According to SG4, Rb2PdAgF6 in I4/mmm has a density of states within about 0.4 eV of the Fermi energy of 0.282 states/eV per atom.
According to r2SCAN, B2 PdAl in Pm-3m (remark: doubtful) has a density of states within about 0.4 eV of the Fermi energy of 0.324 states/eV per atom.
According to PBEsol, the (110) surface of Ca8Ga2Si in C2/m (9.9 Å film) has a surface energy γ of 0.75 J m-2.
According to HSE06, a LuCuIn(10-10) slab in P-62m (6.3 Å film) has a density of states within about 0.2 eV of the Fermi energy of 0.677 states/eV per atom.
According to HISS, a thin (100)-oriented layer of LaAu3Al3 (about 9 Å thick (on the ordered crystal's own axes), with Tl for the outermost Al) has a density of states within about 0.2 eV of the Fermi energy of 0.461 states/eV per atom.
According to r2SCAN, the (110) surface of Nb4Mo in I4/m (10.3 Å film) has an E_vac − EF of 3.69 eV.
At the PBEsol level, the (11-20) surface of PrAlH6 in R-3m (15.7 Å film) shows a surface energy γ of 0.58 J m-2.
At the HSE06 level, a KAuSe(010) slab in Cmcm (16.3 Å film) shows an electron affinity χ of 2.19 eV.